## tetragonal BaAuSi₃ in #107
r2SCAN+SOC results
density of states within about 0.2 eV of the Fermi level: 0.226 states/eV per atom

## tetragonal Ga₂BAs₃ in #119, +1.5% biaxial strain parallel to (001)
DFT-PBEsol results
energy relative to the unstrained cell: 3.657 meV/atom
mean in-plane stress, positive in tension: 2.147 GPa

## cubic La₂Rh₆BC in #225
MACE-MPA-0 (machine-learned potential) results
lowest optical phonon at the zone centre (negative if imaginary): 78.84 cm⁻¹

## rhombohedral VGaF₆ in #148, +0.75% biaxial strain parallel to (0001)
TM results
volume: 12 Å³ per atom

## monoclinic Pb₂CrSbO₆ in #12
optPBE-vdW results
net moment: 0.3 μB per atom

## t-LaNbO₄, +0.8% biaxial strain parallel to (001)
DFT-r2SCAN results
lowest optical phonon at the zone centre (negative if imaginary): 93.38 cm⁻¹
mean electronic relative permittivity: 4.318
long-wavelength refractive index (mean over directions): 2.078
birefringence (extraordinary less ordinary index): -0.054
observed: unstrained LaNbO4 (fergusonite, C2/c): refractive index 2.077 (single crystal, least principal value)

## tetragonal SrMg₂Lu in #123
DFT-PBEsol results
volume: 30 Å³ per atom

## tetragonal HfPt₄ in #87
DFT-HSE06 results
calculated band gap: 0.0 eV

## trigonal FrK₂F₃ in #164
PET-MAD-S 1.6 (machine-learned potential) results
energy of formation: -2.8 eV per atom

## tetragonal RbTaAs₂ in #122
DFT-r2SCAN results
calculated band gap: 0.6 eV

## body-centered cubic V
DFT-r2SCAN results
remark: doubtful
electron-phonon coupling constant λ: 1.912
electrons' mean free path at 300 K: 1.333 nm
observed: electron–phonon coupling constant 0.6 (empirical, from tunnelling, Tc and specific heat)

## rhombohedral Mg₂ScNbO₆ in #146
DFT-r2SCAN results
lowest optical phonon at the zone centre (negative if imaginary): 213.0 cm⁻¹
mean electronic relative permittivity: 4.196
long-wavelength refractive index (mean over directions): 2.048
birefringence (extraordinary less ordinary index): -0.041